Simulation summary

hafnium diselenide/bismuth telluroiodide vdW heterojunction
functional: HSE06 with a spin-orbit shift
calculated Eg(BiTeI): 0.974 eV
calculated Eg(HfSe2): 1.132 eV

Mn3PdO8 in R-3m
functional: r2SCAN+U+rVV10
u_rms of Mn along c at 298 K: 0.087 angstrom
square root of the mean-square displacement (MSD) of Mn along an axis normal to c at 298 K: 0.054 angstrom
u_rms of Pd along c at 298 K: 0.081 angstrom
square root of the mean-square displacement (MSD) of Pd along an axis normal to c at 298 K: 0.051 angstrom
u_rms of O along c at 298 K: 0.087 angstrom
square root of the mean-square displacement (MSD) of O along an axis normal to c at 298 K: 0.069 angstrom

TbBS3 in Pna21, #33
functional: DFT-r2SCAN
rms atomic displacement of terbium per Cartesian direction at 298 K: 0.095 angstrom
rms atomic displacement of boron per Cartesian direction at 298 K: 0.095 angstrom
rms atomic displacement of sulfur per Cartesian direction at 298 K: 0.097 angstrom

Ag3CoTi8 in P4/mmm, #123
functional: r2SCAN + SOC
magneto-crystalline anisotropy energy density K_MCA: -0.0009 MJ/m³
magnetocrystalline energy: -0.0012 meV per magnetic atom

Cu4CrSe4 in I-42m
functional: r2SCAN + SOC
m_orb(Cr) for M ∥ c: -0.023 Bohr magnetons
m_orb(Cr) for M ∥ a: -0.023 Bohr magnetons

BaCaEuSb2 in Cmc21
functional: r2SCAN+U
Curie-Weiss temperature θCW: 8.2 K

bismuth telluride/bismuth tellurochloride vdW heterojunction
functional: r2SCAN+rVV10
remark: unreliable, as it has next to no gap
interface dipole: -0.048 eV

Hg2GeO4 in Fddd, #70, Al_{Ge} center, in equilibrium with the host's decomposition products
functional: r2SCAN+rVV10 with HSE06 band edges
ΔHf (EF = E_VBM + Eg/2): 1.74 eV

CoDyC2 in Amm2, #38
functional: DFT-r2SCAN
lowest plasmon frequency: 16.21 eV
spectral width of the hyperbolic regime: 0.27 eV

RuY3Ba in Pmma, #51
functional: DFT-r2SCAN
electric field gradient Vzz at Ba: 3.09 ×10²¹ V/m²
asymmetry parameter of the electric field gradient at Ba: 0.80
absolute value of the nuclear quadrupole coupling constant of barium: 17.6 MHz
highest nuclear quadrupole resonance frequency of barium: 9.70 MHz
electric field gradient Vzz at Ru: -9.92 ×10²¹ V/m²
asymmetry parameter of the electric field gradient at Ru: 0.37

CaSrSi in Pnma, #62, Sr_{i} center, growth conditions giving the lowest defect formation energy
functional: r2SCAN with HSE06 band edges
remark: further charges may be stable
ΔEf(q = +2) with the Fermi energy at the VBM: 1.33 eV
ΔEf(q = +1) with the Fermi energy at the VBM: 2.16 eV

Ti3AtCl7 in P1, #1
functional: r2SCAN+U+rVV10
mean Bader effective charge QB of Ti: 1.75 e
mean Bader effective charge QB of At: -0.42 e
mean Bader effective charge QB of Cl: -0.69 e

Mn2FeO4 in C2/c
functional: r2SCAN+U
magnetization: 0.60 T
measured: Mn2FeO4 (spinel): saturation moment per atom = 0.221 μB

Y3Al2 in P42/mnm
functional: DFT-r2SCAN
NN Al–Al separation: 2.76 angstrom
nearest-neighbour Y–Al distance: 3.07 angstrom

VNi4Pd3 in I4/mmm
functional: r2SCAN + SOC
m_orb(Ni) for M ∥ c: 0.023 Bohr magnetons
m_orb(Ni) for M ∥ a: 0.023 Bohr magnetons

IrLa4Te2Se in P2/m, #10, 193Ir Mössbauer spectrum
functional: r2SCAN+rVV10
ΔEQ(Ir): -6.82 mm/s
electric field gradient Vzz at Ir: -43.9 ×10²¹ V/m²
asymmetry parameter of the electric field gradient at Ir: 0.21

Au2IrBa8 in C2/m, #12
functional: r2SCAN+rVV10
plasma frequency ωp: 1.75 eV
√⟨v_F²⟩: 2.76 ×10⁵ m/s
ρλ: 47.3 ×10⁻¹⁶ Ω m²
min. plasma freq.: 1.66 eV
maximum plasma frequency: 1.88 eV
ρλ along the most favorable axis: 42.2 ×10⁻¹⁶ Ω m²

Ag3PO4 in P-43n, #218, geometry: r2SCAN
functional: G0W0@r2SCAN, plus r2SCAN's shift by spin-orbit coupling
calculated electronic band gap: 2.39 eV

ordered W0.75Mo0.25Se2 in P-6m2, #187, p-type transport
functional: r2SCAN + SOC
remark: The undoped crystal's own electrons and holes change the coefficient by 10 μV/K or more up to 10¹⁸ per cm³ at 900 K, and the second set's often at heavier doping and lower temperature too. Those values hang on the gap, and on giving electrons and holes the same relaxation time. r2SCAN usually makes a gap too narrow. HSE06 gives these bands a gap of 1.31 eV
peak relaxation-time-normalized power factor at room temperature: 8.1 ×10¹⁰ W/(m K² s)
peak relaxation-time-normalized power factor at 600 K: 19 ×10¹⁰ W/(m K² s)
peak relaxation-time-normalized power factor at 900 K: 31 ×10¹⁰ W/(m K² s)

wilkmanite (Ni3Se4) in C2/m, #12
functional: r2SCAN + SOC
magneto-crystalline anisotropy energy density K_MCA: 0.91 MJ/m³
magnetocrystalline energy: 0.23 meV per magnetic atom

Ge7Si25 in P1, #1, CB electrons
functional: r2SCAN + SOC
remark: The undoped crystal's own electrons and holes change the coefficient by 10 μV/K or more up to 10¹⁸ per cm³ at 600 K and up to 10¹⁹ at 900 K, and the second set's often at heavier doping and lower temperature too. Those values hang on the gap, and on giving electrons and holes the same relaxation time. r2SCAN usually makes a gap too narrow. HSE06 gives these bands a gap of 1.03 eV
peak relaxation-time-normalized power factor at 900 K: 62 ×10¹⁰ W/(m K² s)

I41md NbP(001) on P3121 Te(10-10)
functional: r2SCAN+rVV10 with HSE06 band edges
remark: this method failed a lab check: a barrier's change between two metals on one substrate
p-type SBH: 0.11 eV

foordite (Nb2SnO6)
functional: r2SCAN + SOC
S (undoped, 900 K): 560 μV K⁻¹

PbBi2Te4/hafnium disulfide vdW heterojunction
functional: HSE06 with a spin-orbit shift
calculated Eg(HfS2): 2.007 eV
calculated Eg(PbBi2Te4): 0.449 eV